Task: estimate the LDA+U result for CsZnCdBO3Cl2 [R3] (remark: doubtful: it includes the strain energy of another functional's geometry).
Answer: CsZn2BO3Cl2–CsCd2BO3Cl2 mixing energy (R32 endmembers as reference) -1.083 meV/atom